Simulation summary

When a (130)-oriented surface of orthorhombic YPb2 (Cmcm) is calculated with DFT (PBE), the E_surf is 0.7 J/m2.

We ran r2SCAN meta-GGA on Pd2HfIn (Fm-3m) and found that its magnetic moment per atom is 0.0 μ_B/atom.

When tetragonal CsCeTe4 (P4/nbm) is calculated with r²SCAN+rVV10, the magnetic moment per atom is 0.0 μ_B/atom.

We ran VASP (PBEsol with hybrid band edges) on magnesium-doped GaAs with a dopant concentration of 10^16.85 cm⁻³, annealed at 550 °C after growth at 580 °C, an anion share of 0.5 and a hydrogen partial pressure of 10^−1 bar and found that its log₁₀ of the free-hole density nh in cm⁻³ is 16.84, its acceptor ionization energy is 0.0203 eV and its supersaturation Δμ is -0.323 eV.

When tetragonal RaNi2As2 (I4/mmm) is calculated with r2SCAN meta-GGA, the volume per atom is 21 Å³ per atom.

When hexagonal LaRhPb (P-62m) is calculated with r2SCAN meta-GGA, the magnetic moment per atom is 0.0 μ_B/atom.

When monoclinic Li3ZnInS4 (Pc) is calculated with r2SCAN meta-GGA, the formation energy from the elements is -1.2 eV/atom.

When Sc2CCl2 (R-3m) is calculated with optB86b-vdW, the magnetic moment per atom is 0.0 μ_B/atom.

We ran our DFT code (r²SCAN) on 4H-SiC, doped with 10^20.1 cm⁻³ Al and 10^19.8 cm⁻³ Ge, grown at 1525 °C with anion share 1 and found that its log₁₀ of the free-hole density nh in cm⁻³ is 19.57, its log10 of the compensating charge concentration in cm⁻³ is 15.25 and its supersaturation Δμ is 0.102 eV.

When cubic Cs2PdF6 (Fm-3m) is calculated with r2SCAN meta-GGA, the calculated smallest direct gap is 2.88 eV.

We ran r²SCAN+rVV10 on orthorhombic LaPt (Cmcm) and found that its volume per atom is 25 Å³ per atom.

When HfO2: monoclinic HfO2 with 1 C and 2 F added, structure ebe9c8 is calculated with r2SCAN meta-GGA, the energy difference ΔE with respect to the starting configuration is -3.27 eV.